DFT results

| compound | space group | case | method | remark | result |
|---|---|---|---|---|---|
| Co6SiGe2 | P-62m | point defect Ga(Ge), 1 in 6 | DFT-HSE06 | doubtful: the cell isn't fully relaxed | density of states within about 0.4 eV of the Fermi energy 0.194 states/eV per atom; electron spin polarization in an energy window around E_F 48.34 %; total spin magnetic moment of the cell 29 μ_B; highest spin magnetic moment among all atomic sites 1.973 μ_B |
| L12 VCo3(111) surface | - | 4.0 Å film | DFT-r2SCAN | doubtful | magnetic moment 0.55 μB per atom |
| Mg4FeRh5 | P4/mmm | - | MACE-MPA-0 (machine-learned potential) | without LO-TO splitting | highest phonon wavenumber at q = 0 (without LO–TO splitting) 287 1/cm |
| Ta5Mn4Fe(101) surface | P4/mmm | 8.9 Å film | DFT-PBEsol | doubtful | magnetic moment 0.43 μB per atom |
| AgZn2GaO4 | I-42m | - | DFT-PBEsol | - | density of states within about 0.2 eV of the Fermi energy 0.214 states/eV per atom; Voigt–Reuss–Hill shear modulus 23.64 GPa; VRH Young's modulus 66.97 GPa; elastic modulus C11 163.9 GPa; elastic modulus C12 134.8 GPa; elastic modulus C13 120.8 GPa |
| Fe2Ni3Cu(110) surface | P4/mmm | 3.5 Å film | PBEsol+DMFT | - | largest long-lived d-shell local moment in the paramagnetic state 2.805 μ_B; maximum equal-time d-shell moment 2.923 μ_B |
| MoPt3 | Pmmm | - | r²SCAN+rVV10+SOC | - | density of states within about 0.4 eV of the Fermi energy 0.763 states/eV per atom |
| WC-type niobium mononitride | - | point defect Sn(Nb), 1 in 18 | DFT (LDA) | - | density of states within about 0.4 eV of the Fermi energy 0.258 states/eV per atom |
| Zr3Ir2RhGa3 | P-62m | (10-10) surface, 18.6 Å film | DFT-PBEsol | - | WF 4.16 eV |
| BaLa2Co(11-20) surface | R3m | 4.1 Å film | DFT-HSE06 | - | calculated band gap 0.00 eV |
| Pb4Cd2Se5Te(10-10) surface | P-3m1 | 3.7 Å film | DFT-r2SCAN | - | ionization energy 5.08 eV |
| W2Mo(001) surface | Cmcm | 6.7 Å film | EAM (force field) | - | surface formation energy 2.43 J/m^2 |